Calculated properties

monoclinic LiMgBO3 (space group No. 15); r2SCAN; crystal density 2.65 g/cm3
monoclinic Y2O2(C4O4) (space group No. 12); r²SCAN+rVV10; crystal density 3.39 g/cm3; decomposition energy (negative if stable) 395 meV per atom; cohesive energy 6.61 eV/atom
CaY3 (space group Pm-3m); r2SCAN; crystal density 3.57 g/cm3; decomposition energy (negative if stable) 139 meV per atom; cohesive energy 3.47 eV/atom; DOS at the Fermi level 0.79 per eV per atom
monoclinic ScTeCl (space group No. 12); r²SCAN+rVV10; crystal density 4.04 g/cm3; decomposition energy (negative if stable) 54 meV per atom; cohesive energy 4.54 eV/atom
orthorhombic SrRhSi (space group No. 62); r2SCAN; crystal density 6.11 g/cm3; decomposition energy (negative if stable) 197 meV per atom; cohesive energy 4.62 eV/atom; DOS at the Fermi level 0.48 per eV per atom
Sc2Mo3Si4 (space group Pnma); r2SCAN; crystal density 5.82 g/cm3; decomposition energy (negative if stable) -74 meV per atom; cohesive energy 5.59 eV/atom; DOS at the Fermi level 0.26 per eV per atom
Ra2AsBr (space group R-3m); r²SCAN+rVV10; crystal density 6.05 g/cm3; decomposition energy (negative if stable) -37 meV per atom; cohesive energy 3.73 eV/atom
triclinic Y2AsO4(N3) (space group No. 2); r²SCAN+rVV10; crystal density 4.19 g/cm3; decomposition energy (negative if stable) 241 meV per atom; cohesive energy 5.74 eV/atom
cubic Cs2TeF6 (space group No. 225); r²SCAN+rVV10; crystal density 4.42 g/cm3; cohesive energy 3.68 eV/atom
InOBr (space group Pmmn); optB86b-vdW; crystal density 5.39 g/cm3; decomposition energy (negative if stable) 0 meV per atom
monoclinic Rb2PdI6 (space group No. 12); r²SCAN+rVV10; crystal density 4.48 g/cm3; cohesive energy 2.39 eV/atom
hexagonal RaThN2 (space group No. 194); r2SCAN; crystal density 9.86 g/cm3; decomposition energy (negative if stable) -42 meV per atom; cohesive energy 5.53 eV/atom
orthorhombic CuZn2AlS4 (space group No. 31); r2SCAN; crystal density 3.82 g/cm3; decomposition energy (negative if stable) 5 meV per atom; cohesive energy 3.75 eV/atom
monoclinic TlSbP2Se6 (space group No. 4); r²SCAN+rVV10; crystal density 5.33 g/cm3; decomposition energy (negative if stable) 16 meV per atom; cohesive energy 3.09 eV/atom
orthorhombic YBC (space group No. 63); r²SCAN+rVV10; crystal density 4.79 g/cm3; cohesive energy 6.69 eV/atom; DOS at the Fermi level 0.184 per eV per atom
hexagonal SrCuP (space group No. 194); r2SCAN; crystal density 4.87 g/cm3; decomposition energy (negative if stable) -124 meV per atom; cohesive energy 3.98 eV/atom
hexagonal RaPdHg (space group No. 194); PBE; crystal density 9.37 g/cm3; cohesive energy 2.25 eV/atom; DOS at the Fermi level 0.34 per eV per atom
orthorhombic CsPbSb (space group No. 44); r²SCAN+rVV10; crystal density 6.27 g/cm3; decomposition energy (negative if stable) 16 meV per atom; cohesive energy 2.67 eV/atom
cubic FeP3 (space group No. 204); r2SCAN; crystal density 4.19 g/cm3; decomposition energy (negative if stable) 96 meV per atom; cohesive energy 3.99 eV/atom; DOS at the Fermi level 0.17 per eV per atom
tetragonal Pd6Zn2SiP (space group No. 99); PBEsol; crystal density 9.46 g/cm3; DOS at the Fermi level 0.42 per eV per atom
tetragonal Yb2ThS4 (space group No. 122); r2SCAN; crystal density 7.79 g/cm3; decomposition energy (negative if stable) 50 meV per atom; cohesive energy 5.46 eV/atom
rhombohedral LuYSb2 (space group No. 166); r²SCAN+rVV10; crystal density 7.37 g/cm3; decomposition energy (negative if stable) 1 meV per atom; cohesive energy 4.94 eV/atom; DOS at the Fermi level 0.11 per eV per atom
monoclinic Sn(NH3)Br2 (space group No. 8); r²SCAN+rVV10; crystal density 3.77 g/cm3; decomposition energy (negative if stable) 11 meV per atom; cohesive energy 3.23 eV/atom
Lu2NiZn (space group Fm-3m); r2SCAN; crystal density 10.34 g/cm3; decomposition energy (negative if stable) 34 meV per atom; cohesive energy 4.08 eV/atom; DOS at the Fermi level 0.49 per eV per atom
LaAlBr (space group P-3m1); r²SCAN+rVV10; crystal density 4.49 g/cm3; decomposition energy (negative if stable) 18 meV per atom; cohesive energy 4.47 eV/atom; DOS at the Fermi level 0.44 per eV per atom
CsGeF3 (space group P21/m); r2SCAN; crystal density 3.83 g/cm3; decomposition energy (negative if stable) 67 meV per atom; cohesive energy 4.09 eV/atom
tetragonal AcThBiTe (space group No. 123); r2SCAN; crystal density 9.20 g/cm3; decomposition energy (negative if stable) 109 meV per atom; cohesive energy 4.68 eV/atom; DOS at the Fermi level 0.69 per eV per atom
Li2NiF4 (space group I4/mmm); r²SCAN+U; crystal density 3.62 g/cm3; decomposition energy (negative if stable) 38 meV per atom; vs experiment: Li2NiF4 (inverse spinel, Fd-3m): density = 3.44 g/cm³
tetragonal Ga2BiAs (space group No. 115); r²SCAN+rVV10; crystal density 6.57 g/cm3; decomposition energy (negative if stable) 68 meV per atom; cohesive energy 3.07 eV/atom; DOS at the Fermi level 0.01 per eV per atom
orthorhombic AgAlTe2 (space group No. 26); PBE; crystal density 5.15 g/cm3; decomposition energy (negative if stable) 17 meV per atom; cohesive energy 3.04 eV/atom
phosgenite (Pb2(CO3)Cl2); r²SCAN+rVV10; crystal density 6.23 g/cm3; decomposition energy (negative if stable) -13 meV per atom; cohesive energy 4.65 eV/atom; vs experiment: density = 6.13 g/cm³ (phosgenite)
hexagonal SrPt2Ag3 (space group No. 191); r2SCAN; crystal density 10.98 g/cm3; decomposition energy (negative if stable) 146 meV per atom; DOS at the Fermi level 0.29 per eV per atom